monoclinic hafnia, Sn incorporated on the Hf sublattice, q = -2, without scattering by free carriers, defect density 1e20 cm^-3, a < b < c setting; r2SCAN + T-matrix and Boltzmann transport (remark: this method missed its lab check on dopants that give free carriers; the defect's scattering is probably a little low; the host's anharmonic force constants fit less well than usual); κ$_L$ along a at 300 K 11.0 W/m·K; κ$_{ph}$ (∥ b, T = 300 K) 12.2 W/m·K; lattice thermal conductivity perpendicular to the ab plane at 300 K 9.27 W/m·K
hexagonal trititanium aluminide (Ti$_3$Al) [P6$_3$/mmc], site-exchange disorder, degree of long-range order η = 0.00, 1 for perfect order, 0 for a random alloy; PBEsol; r.m.s. atomic displacement √⟨u²⟩ relative to the lattice sites 0.09 Å; largest principal strain against the perfect crystal at equal volume (in any cell, uncertain by up to 2 points) 1.1 %
3-atom Ir cluster on bare bixbyite In2O3(111), lowest-energy motif found, surface reactions not excluded; r2SCAN+rVV10 (remark: it reacts with the surface, and a lower structure may well be missing); shortest Ir-Ir distance in the cluster 2.43 Å; shortest distance to a surface O atom 1.81 Å; cluster net charge from Bader analysis 0.19 e; Hirshfeld-partitioned net spin moment on the supported cluster 0.6 μ_B; adhesion energy from a single-point free-cluster reference at the supported geometry (positive if bound) 8.59 eV
silicon (Si), vanadium at an interstitial site, total spin moment of 4 μB in the +1 charge state and 5 μB in the 0 charge state; r²SCAN (remark: the spin is unsure; this level is far from its measurements; this method missed its lab check); trap level E$_t$ − E$_v$ (+/0) 0.57 eV; donor ionization energy (+/0) 0.21 eV
amorphous In-Zn-O with In:Zn = 1:1, O atom (bonded to 1 In and 2 Zn; 2.22 Å from the defect) at an O vacancy (charge +2; the missing O was bonded to 3 In and 2 Zn; nearest metals In at 2.0 Å, In at 2.4 Å, Zn at 2.5 Å, Zn at 2.7 Å and In at 2.7 Å); HSE06 on r2SCAN geometries (remark: such values missed their lab check; a learned potential made the glass); ¹⁷O quadrupole coupling constant (C_Q) 4.31 MHz
InGaZnO$_4$ (amorphous), O atom (bonded to 2 In, 1 Ga and 1 Zn; 2.71 Å from the defect) at an O vacancy holding one H (charge -1; as H on metal; the missing O was bonded to 1 In, 1 Ga and 2 Zn; nearest metals Zn at 1.9 Å, Zn at 2.1 Å, In at 2.7 Å, Ga at 2.7 Å and Zn at 3.1 Å); HSE06 on r2SCAN geometries (remark: such values missed their lab check; a learned potential made the glass; metals trap two of the electrons, and in HSE06 such forms are almost never as stable as charge +1); ¹⁷O quadrupole coupling constant (C_Q) -1.41 MHz
CHC adsorbed on Ru(10-15), surface cell area 1.35 nm²; rev-vdW-DF2 (remark: at best metastable in rev-vdW-DF2; a forced packing, past saturation); average formation energy per adsorbate with respect to CH$_4$ and H$_2$ gases, 11.8 adsorbates/nm² 2.70 eV
(10-14) MgCl$_2$, reaction MgI* + Cl* → Mg vacancy + MgClI(g) at a top Mg atom (originally bonded to 5 Cl), 1.56 nm² surface cell; RPBE//r2SCAN+rVV10 (remark: not checked against measurements); desorption energy of the volatile etch product 1.67 eV
the reaction CH2NH* → CHNH* + H* on Mo/Si-terminated tetragonal MoSi2(110); optB88-vdW//rev-vdW-DF2 (remark: not checked against measurements); ΔE of reaction with adsorbates at infinite separation -0.06 eV
CH3CH(CH2)NC(CH3)O adsorbed on Co(0001); rev-vdW-DF2; d(C_ads–Co_surf), shortest 2.06 Å; d(H_ads–Co_surf), shortest 1.83 Å; d(N_ads–Co_surf), shortest 2.10 Å; d(O_ads–Co_surf), shortest 1.96 Å; C–H bond length in the adsorbate 1.15 Å; largest C-C bond length inside the adsorbate 1.54 Å
Mg-doped wurtzite ZnO with Mg on 16.7% of cation sites, +2% biaxially strained (0001) film, disorder represented by a single Zn$_{40}$Mg$_8$O$_{48}$ SQS, concerted polarization flip through the flat-layered hexagonal structure; LDA (remark: the same calculation in r2SCAN+rVV10 missed its lab check; real films switch at far lower fields); intrinsic E$_c$ from the steepest slope of the path (forward) 17.8 MV/cm; intrinsic coercive field for backward switching, from the steepest slope of the energy path 17.8 MV/cm
copper (Cu), Zn-vacancy complex (V$_\text{Cu}$–Zn$_\text{Cu}$), ground-state configuration along the migration path; RPBE (remark: a rival form or path lies close; the same calculation in PBEsol missed its lab check); trace of the relaxation volume tensor -1.9 Å³
bare W(110), (cyclopentadienyl)tris(dimethylamido)hafnium adsorbed on a full inhibitor layer of 1,3-dimethylimidazol-2-ylidene (bound by IMe → C5H7N2* + ½ H2; 3.4 per nm²), less one molecule per cell,, 1.48 nm² cell; optB88-vdW//r2SCAN+rVV10 (remark: not checked against measurements; its electronic state is in doubt); molecular E$_{ads}$, negative for exothermic adsorption -1.17 eV
AsH$_3$ adsorbed on non-crystalline SiO$_2$ after drying, with strained, exposed Si atoms and 1.4 free OH per square nanometre, molecularly adsorbed at 0.69 per nm²; ωB97M-V//r2SCAN+rVV10 (remark: the same calculation in r2SCAN+rVV10 missed its lab check; one small patch, and a learned potential made the glass; the surface is metastable, as it has a lower form); E$_{ad}$ (negative values indicate attraction to the surface) -0.35 eV
hydroxyl-terminated α-Al$_2$O$_3$(0001) (15.3 μ-OH/nm²), band of the symmetric Mo-F stretch of F bonded to Mo (mixed with the Al-O stretch of OH bonded to two Al; bend of OH bonded to two Al; one mode per cell) at the reacting site after the step O-H* + MoF6 → O-MoF5* + HF, cell area 1.4 nm²; PBEsol (remark: not checked against measurements; the product may have lower forms); integrated IR absorption intensity per cell, polarised along the surface normal 31 km/mol
amorphous 4:2:3 indium-gallium-zinc oxide, Zn atom (bonded to 4 O; to 3 O without the defect; 2.46 Å from the defect) at interstitial H (charge -1; as a hydroxyl; nearest metals Ga at 2.4 Å, Zn at 2.5 Å, Ga at 2.8 Å, Ga at 2.9 Å and In at 3.0 Å); LAK on r2SCAN geometries (remark: such values missed their lab check; a learned potential made the glass; it may ionize in a larger cell; metals trap two of the electrons, and in HSE06 such forms are almost never as stable as charge +1; includes a lasting rearrangement of the glass); C_Q(⁶⁷Zn) -27.3 MHz